formula; symmetry; case; method; remark; result
Mo2RhNi; Pmmm; -; r²SCAN; -; formation energy per atom -0.1 eV per atom
orthorhombic Pd3Cu3In2; Pmmm; Pt incorporated on the Pd sublattice (site 2 of 3), sublattice concentration 1/12; r²SCAN; -; mean density of states in a window of roughly ±0.4 eV centred on EF 0.306 states/eV per atom
SrMgAu2Zn2; P-3m1; -; PBEsol; -; compression modulus 66 GPa
Pt2AuAg3; P-3m1; (0001) surface, 14.1 Å film; vdW-DF-cx; doubtful: it includes the strain energy of another functional's geometry; surface formation energy 1.5 J/m²
cubic NbRh7; Fm-3m; -; HSE06; -; mean density of states in a window of roughly ±0.4 eV centred on EF 0.750 states/eV per atom
cubic RbK2Bi; Fm-3m; -; PBEsol; -; cell parameter a 8.618 Å
tetragonal ScPd7As2; I4/mmm; -; PET-OMat-S (machine-learned potential); -; min. optical phonon freq. at Γ (imag. as negative) 66.57 cm^-1
rhombohedral Ni3Sn4; R-3m; -; vdW-DF3-opt2; -; mean density of states in a window of roughly ±0.4 eV centred on EF 0.416 states/eV per atom
monoclinic strontium mononitride(001) slab; C2/m; d_slab = 6.6 Å; BEEF-vdW; -; mean density of states in a window of roughly ±0.2 eV centred on EF 0.861 states/eV per atom
monoclinic RbSmC2O6(001) slab; C2/c; d_slab = 10.0 Å; PBEsol; -; "nearest-neighbor distance averaged over all atoms 1.545 Å; z_max − z_min of the slab's atomic positions 8.597 Å; minimum distance between any two atoms 1.270 Å"
tetragonal TaRu2(001) slab; I41/amd; d_slab = 18.0 Å; BEEF-vdW; doubtful: it includes the strain energy of another functional's geometry; surface formation energy 2.7 J/m²
monoclinic In2Ga3AlAs6; P2; Mg incorporated on the Ga sublattice (site 1 of 2), sublattice concentration 1/6; r²SCAN; -; "cell parameter a 5.800 Å; unit-cell parameter b 5.809 Å; c-axis length 9.328 Å; average distance from the dopant site to its 4 nearest neighbors 2.578 Å; relative change in mean atomic volume 1.273 %"
monoclinic MgZn7O8; C2/m; Ni incorporated on the Zn sublattice (site 1 of 4), sublattice concentration 1/21; HSE06; -; "calculated largest energy gap near the Fermi level 2.935 eV; calculated energy gap between occupied and unoccupied states 2.935 eV; net μ_spin per cell 2 μ_B; maximum atom-resolved spin moment 1.731 μ_B"
orthorhombic Ga2Al3As3Sb2(100) slab; Imm2; d_slab = 4.1 Å; LDA; doubtful: it includes the strain energy of another functional's geometry; surface formation energy 0.6 J/m²
rhombohedral Mg2ScVO6; R3; neutral Mg vacancy (site 1 of 2), 40-atom supercell; PBEsol; -; "net μ_spin per cell 2.001 μ_B; maximum atom-resolved spin moment 0.464 μ_B"
tetragonal MgY4Te5(100) slab; I4/m; d_slab = 9.6 Å; PBEsol; -; mean density of states in a window of roughly ±0.2 eV centred on EF 0.613 states/eV per atom